Calculated properties

| Crystal | Symmetry | Functional | Shear modulus (Hill average) [GPa] | Young's modulus (Hill average) [GPa] |
|---|---|---|---|---|
| AuCuSn8 | No. 21 | PET-MAD-S 1.6 (machine-learned potential) | 14.45 | 39.79 |